Simulation summary

crystal & system & theory & rise of the Al (at 9 fs) [Å] & rise of the Al (at 19.08 fs) [Å] & rise of the Al (at 29.83 fs) [Å] & rise of the Al (at 41.45 fs) [Å] & rise of the Al (at 51.93 fs) [Å] & rise of the Al (at 65.77 fs) [Å] \\
\hline
F/Al(100) at a coverage of 0.8 atoms/nm² & recoil ejection of Al from the surface, surface-normal outward recoil, E$_r$ = 4.996 eV, Al with 8 Al-Al / 1 Al-F bonds to the surface, 1.16 Å below the topmost atom, lateral cell 1.27 nm², 0 K, one trajectory & r2SCAN molecular dynamics & 0.52 & 1.05 & 1.56 & 2.07 & 2.50 & 3.01 \\